We ran r²SCANh on SrCu16Cd7Sn8S32 in I-42m and found that its magnetic moment is 0.00 μB per atom.
We ran r²SCAN+rVV10 on TlAl₇Si₁₆O₄₈ in P1 and found that its magnetic moment is 0.00 μB per atom.